{"compound": "yttrium aluminum nitride (YAl3N4)", "space_group": "No. 221", "method": "LDA", "volume [Å³/atom]": 10}
{"compound": "Heusler Co2MnGa", "space_group": "No. 225", "method": "r²SCAN", "volume [Å³/atom]": 11}
{"compound": "TiCu intermetallic", "space_group": "No. 129", "system": "-4.5% biaxial strain in the (001) plane, other dimensions held", "method": "GGA-PBE", "density of states within about 0.2 eV of the Fermi level [states/eV per atom]": 0.565, "mean Fermi velocity [10⁵ m/s]": 4.167, "energy relative to the unstrained cell [meV/atom]": 62.23, "mean in-plane stress, positive in tension [GPa]": -16.00}
{"compound": "ordered BaZr0.5Ti0.5O3", "space_group": "No. 123", "system": "+3% shear strain between [001] and [110]", "method": "GGA-PBE", "mean distance to the nearest neighbour [Å]": 2.200, "shortest distance from O to its first shell of neighbours [Å]": 1.998, "longest distance from O to its first shell of neighbours [Å]": 2.125}
{"compound": "titanium tin niobium selenide (TiSnNbSe6)", "space_group": "No. 8", "method": "GGA-PBE", "remark": "doubtful: it includes the strain energy of another functional's geometry", "energy of formation [eV/atom]": -0.7}
{"compound": "Ag2Nb2O3Se3", "space_group": "R3", "system": "at 16 GPa", "method": "GGA-PBE", "density [g/cm³]": 7.397, "mean distance to the nearest neighbour [Å]": 2.197, "shortest distance from Nb to its first shell of neighbours [Å]": 1.920, "longest distance from Nb to its first shell of neighbours [Å]": 1.921, "change in volume [%]": -15.72}
{"compound": "ordered Sn0.2Si0.8C", "space_group": "No. 160", "system": "+1.5% uniaxial strain along [11-20]", "method": "LDA", "mean electron mass [m_e]": 0.36}
{"compound": "MgAl2 intermetallic", "space_group": "No. 164", "method": "r²SCAN", "remark": "without LO-TO splitting", "top optical phonon [cm-1]": 295}